rVV10 gives Sn4TiS4Se6 (P3m1) (1 GPa) (remark: doubtful: the gap is so narrow that the bands may be crossed or inverted) a calculated min. direct gap of 0.358 eV.